First-principles data

With r2SCAN, we obtain for Rb₃GdSc₂O₆ (I-42d, tetragonal) a volume per atom of 20.1 A^3/atom.

With r2SCAN, we obtain for LiC₅ (Cmmm, orthorhombic) a net spin moment of 0.00 μB/atom.

Calculations on CaBeSi₂S₆ (P4/nbm, tetragonal) with r²SCAN+rVV10 yield a formation energy of -1.18 eV per atom.

With r2SCAN, we obtain for LiCaB₉(001) (C2/m, monoclinic) a surface formation energy of 1.91 J m⁻².

With r2SCAN, we obtain for CaCrO₃ (Pnma, orthorhombic) a volume per atom of 10.4 A^3/atom.

Calculations on Bi₄Sc₃InO₁₆ (P2, monoclinic) with r2SCAN yield a net spin moment of 0.00 μB/atom.

With HSE06, we obtain for SrCdZn₃Se₅ (P2₁3, cubic) a calculated E_g^dir of 2.23 eV.

Calculations on DyYGaAlO₆ (P-1, triclinic) with r2SCAN yield a shear modulus G of 109 GPa and an E-modulus of 278 GPa.

Calculations on TmPt₄In (F-43m, cubic) with r2SCAN yield a ρ of 16.40 g/cm3, a decomposition energy ΔE_d (compound minus competing phases) of 123 meV/atom and an electronic density of states at the Fermi level N(E_F) of 0.59 per eV per atom.

With r²SCAN+U, we obtain for K₂Ba₂Ni₃TeO₁₂ (P-3m1, trigonal) a volume per atom of 13.9 A^3/atom.

With r2SCAN, we obtain for FeRh₂Cu(311) (Fm-3m, cubic) a surface formation energy of 2.38 J m⁻².

Calculations on HfGaAlGe (I-4m2) with r2SCAN yield a formation energy of -0.35 eV per atom.